First-principles data

- HfZrMnRu (P4mm, #99): DFT (r2SCAN) per-atom electron population of the occupied Hf(5d) states 3.0, band center ε_5d − EF of occupied Hf states -2.45 eV, per-atom electron population of the occupied Zr(4d) states 3.1, band center ε_4d − EF of occupied Zr states -2.32 eV, per-atom electron population of the occupied Mn(3d) states 5.7, band center ε_3d − EF of occupied Mn states -2.33 eV
- Bi3TiTaO9 (P2_1, #4): r2SCAN shifted to the HSE06 gap with spin–orbit coupling refractive index approximately perpendicular to (001) at a wavelength of 589 nm 2.43, refractive index at 589 nm for light polarized along b 2.45, refractive index for 589 nm light polarised at an angle of 7° to the a-axis 2.49
- Ba3Pd8Ag (R3m, #160): DFT (r2SCAN) volume per atom 20.5 Å³ per atom
- Ir3Te2Se4 (C2/m, #12): DFT (r2SCAN) average imaginary part of the interband relative permittivity (800–2500 nm) 13
- β-Sb2O3, 121Sb Mössbauer parameters: DFT (r2SCAN) chemical isomer shift of antimony with respect to InSb -3.43 mm/s, Sb quadrupole coupling constant 16.57 mm/s, Vzz at the Sb nucleus -37.8 ×10²¹ V/m², η of the EFG at Sb 0.36
- MoRh3Ga2 (P4/mmm, #123): DFT (r2SCAN) formation enthalpy -0.53 eV per atom
- Cs4CmO4 (C2/m, #12): r2SCAN+rVV10 shifted to the HSE06 gap refractive index for 589 nm light polarised at an angle of 32° to the a-axis 1.90, n(589 nm) at 26° from the b axis 1.97, n (λ = 589 nm, E at 54° to c) 2.28
- CsAgLaBr5 (C2/c, #15): r2SCAN+rVV10 Vzz at the La nucleus 4.33 ×10²¹ V/m², η of the EFG at La 0.90, magnitude of e²qQ/h at the La site 21.6 MHz, highest NQR transition frequency for La 4.22 MHz
- Y2Ru2In (Immm, #71): DFT (r2SCAN) intraband plasma frequency 3.76 eV, root-mean-square Fermi velocity 4.20 ×10⁵ m/s, product of resistivity and mean free path 16.2 ×10⁻¹⁶ Ω m², plasma frequency along the direction where it is lowest 3.00 eV, largest principal plasma frequency 4.31 eV, ρλ along the most favorable axis 14.5 ×10⁻¹⁶ Ω m²
- Ca8P5H (I-4): DFT (r2SCAN) r²SCAN energy gap without spin-orbit interaction 1.79 eV
- C12H8Ca2O6 (P2_1/c, #14): r2SCAN+rVV10 second-order elastic constant C44 23.9 GPa, second-order elastic constant C55 16.3 GPa, second-order elastic constant C66 10.3 GPa, second-order elastic constant C15 28.6 GPa, second-order elastic constant C25 9.2 GPa, second-order elastic constant C35 4.1 GPa
- Tl3UI7 (P1, #1): r2SCAN+U total magnetic moment per atom 0.18 μB per atom